[SCAN+rVV10] EuNiGe3 (I4mm): E_f = -0.64 eV atom⁻¹
[MACE-MPA-0 (machine-learned potential)] Mg4InGaNb2N8 (Pm): E_f = -0.79 eV atom⁻¹
[TM] MoVIr2 (P4/mmm): E_f = -0.39 eV atom⁻¹
[DFT-LDA] RuCuAl2 (Cmmm): E_f = -0.52 eV atom⁻¹
[DFT (PBEsol)] Ag2InBS4 (I-4): E_f = -0.37 eV atom⁻¹
[RPA@r2SCAN] CaCl2 (Fm-3m) (remark: doubtful: it includes the strain energy of another functional's geometry): E_f = -2.69 eV atom⁻¹; vs measured: CaCl2 (Pnnm): formation enthalpy -190.6 kcal/mol (291 K)
[PET-OMAD-S (machine-learned potential)] Mg6SeSTe4 (C2/m): E_f = -0.97 eV atom⁻¹
[BLYP] K2SiF2Cl4 (C2/m) (remark: doubtful: it includes the strain energy of another functional's geometry): E_f = -2.04 eV atom⁻¹